Calculated properties

## HfOs₂ (P6₃/mmc, No. 194), r2SCAN-relaxed structure
HSE06 results
ballistic conductance per unit area across the (0001) plane: 0.554 ×10¹⁵ S/m²
ballistic conductance per unit area across the (101̄0) plane: 0.377 ×10¹⁵ S/m²
ballistic conductance per unit area across the (112̄0) plane: 0.381 ×10¹⁵ S/m²
ballistic conductance per unit area across the (101̄1) plane: 0.441 ×10¹⁵ S/m²